First-principles data

Compound & Case & Functional & min. WBO(Hg–N_amine) & Highest Wiberg bond order from Hg to the ligand's amine N & Hg–hydroxido Wiberg BO \\
\hline
[Hg(C$_{2}$H$_{8}$N$_{2}$)(OH)(H$_{2}$O)]⁺ in aqueous solution & distorted seesaw, singlet, ligand bound by 2 amine N; ligand, in any protonation state: ethylenediamine & ωB97M-V/SMD//B3LYP-D4 with no outer waters & 0.08 & 0.34 & 0.44 \\